{"formula": "Os2Al3", "sg": "No. 139", "case": "freestanding 1.1 nm thick membrane with (110) surface orientation, made, 5-layer slab", "xc": "r²SCAN", "geometry-optimised interlayer separation (layers 1 and 2 from the top) [Å]": 2.204, "geometry-optimised interlayer separation (layers 2 and 3 from the top) [Å]": 2.190, "geometry-optimised interlayer separation (layers 3 and 4 from the top) [Å]": 2.190}
{"formula": "ZrSi2", "sg": "No. 63", "case": "freestanding 1.91 nm thick membrane with (110) surface orientation, made, atomic layers: 32, termination: Si on both faces, as-cut spacing to next Si layer: 0.37 Å", "xc": "r²SCAN", "geometry-optimised interlayer separation (layers 1 and 2 from the top) [Å]": 0.313, "geometry-optimised interlayer separation (layers 2 and 3 from the top) [Å]": 1.012, "geometry-optimised interlayer separation (layers 3 and 4 from the top) [Å]": 0.329}
{"formula": "Mo3Si", "sg": "No. 223", "case": "freestanding 1.41 nm thick membrane with (100) surface orientation, made, 11 atomic planes, Mo/Si termination top and bottom", "xc": "r²SCAN", "geometry-optimised interlayer separation (layers 1 and 2 from the top) [Å]": 0.861, "geometry-optimised interlayer separation (layers 2 and 3 from the top) [Å]": 1.470, "geometry-optimised interlayer separation (layers 3 and 4 from the top) [Å]": 1.099}
{"formula": "Pt", "sg": "No. 225", "case": "freestanding 0.68 nm thick membrane with (111) surface orientation, made, slab of 3 atomic layers, ordered H adlayer (7.5 atoms/nm²) on the top surface", "xc": "GGA-PBEsol", "geometry-optimised interlayer separation (layers 1 and 2 from the top) [Å]": 2.307, "geometry-optimised interlayer separation (layers 2 and 3 from the top) [Å]": 2.285}